bare α-Al2O3(0001), ligand transfer O* + NbF5 → O-NbF4* + F*, which hands F to a top Al atom (originally bonded to 3 O), 1.37 nm² cell
functional: rev-vdW-DF2//r2SCAN+rVV10
remark: not checked against measurements
ΔE_ads before reaction (negative if bound): -3.99 eV
reaction energy from the separated reactants to the product: -4.08 eV

I_ad on the Co/Si-terminated (100) facet of CoSi
functional: rev-vdW-DF2
adsorption-induced change in zero-point energy: 0.01 eV
net Bader charge of the adsorbate: -0.29 e
ΔWF on adsorption, 1.17 nm² per adsorbate: 0.13 eV
highest harmonic vibrational frequency of the adsorbate: 117 cm^-1